DFT results

1. 4H-SnS2, Cu on the Sn site, 1 in 8: PBEsol+D3 (remark: doubtful: it includes the strain energy of another functional's geometry) substitution energy 2.66 eV
2. YGaAl6N8 (P-42m), Sc substituting for Y, 1 in 4: PET-OMat-S (machine-learned potential) substitution energy -1.08 eV
3. SnCu2BeSe4 (#82), Bi on the Sn site, 1 in 4: SG4 substitution energy 1.01 eV
4. Zr2Si (#140), Bi on the Si site, 1 in 8: TM (remark: doubtful: it includes the strain energy of another functional's geometry) substitution energy 1.84 eV
5. SnIn2Te (#122), Zn on the In site, 1 in 16: DFT-PBEsol substitution energy 0.44 eV
6. MnAl12 (Im-3), Si substituting for Mn, 1 in 4: DFT-PBEsol (remark: doubtful) substitution energy 3.01 eV
7. Hf3Zr3C4N2 (P-3m1), B substituting for N, 1 in 6: MACE-MPA-0 (machine-learned potential) substitution energy 3.00 eV
8. Pt7CaSb2P2 (#139), Pb on the Sb site, 1 in 4: r2SCAN+SOC (remark: doubtful: it includes the strain energy of another functional's geometry) substitution energy 0.39 eV
9. AlCuNiZr (#216), Ga on the Al site, 1 in 8: r2SCAN+rVV10+SOC substitution energy 0.19 eV
10. D022 VPd3 (I4/mmm), Au substituting for Pd (site 1 of 2), 1 in 24: PET-OMat-S (machine-learned potential) substitution energy 0.19 eV
11. MoNbTa3S10 (#8), Se on the S site (site 7 of 10), 1 in 30: PET-OMAD-S (machine-learned potential) (remark: doubtful: it includes the strain energy of another functional's geometry) substitution energy 0.45 eV
12. Nb5Se4 (#87), Lu on the Nb site (12-fold site), 1 in 15: DFT (r2SCAN) substitution energy 0.23 eV
13. Pd6Ba2BAs (#166), F on the B site, 1 in 4: DFT-PBEsol substitution energy -1.55 eV
14. famatinite Cu3SbS4 (I-42m), Hf substituting for Sb, 1 in 4: hybrid DFT (HSE06) (remark: doubtful: it includes the strain energy of another functional's geometry) substitution energy -3.39 eV
15. ZnCdMg2S4 (#121), Bi on the Cd site, 1 in 4: rev-vdW-DF2 (remark: doubtful: it includes the strain energy of another functional's geometry) substitution energy 2.53 eV
16. SnCuCa (#129), Mn on the Cu site, 1 in 8: r2SCAN+rVV10 substitution energy -0.05 eV